DFT results

* clean Mo(110) surface, surface Mo atom (bonded to 10 Mo, and to C and Ga of the adsorbate; 0.1 Å above the adsorbate-free surface's top heavy atom; one of 2 alike) beside the adsorbed product of the step GaMe3 → GaMe2* + Me*, coverage 0.89 per nm²: r2SCAN+rVV10 (remark: the product may have lower forms) shortest Mo–Mo bond 2.68 Å, longest Mo-Mo bond distance 3.17 Å, surface–adsorbate Mo–C bond length 2.31 Å, surface–adsorbate Mo–Ga bond length 3.13 Å